Task: estimate the SCAN result for trigonal LaCdSi₂ (space group P3̄m1).
Answer: density of electronic states g(E) within roughly 0.2 eV on either side of the Fermi level 0.367 states/eV per atom

Q: What does PBEsol give for hexagonal LaRhAs (space group P6₃/mmc)?
A: The density of electronic states g(E) within roughly 0.2 eV on either side of the Fermi level is 0.981 states/eV per atom.

Task: estimate the OFR2 result for orthorhombic ordered Nb₀.₅Ta₀.₅WSi (space group Fmm2) (in the HfTaW₂Si₂ lattice).
Answer: density of electronic states g(E) within roughly 0.2 eV on either side of the Fermi level 0.760 states/eV per atom

Task: estimate the r2SCAN+SOC result for Cd5SSe3Te (space group R3m).
Answer: density of electronic states g(E) within roughly 0.2 eV on either side of the Fermi level 0.104 states/eV per atom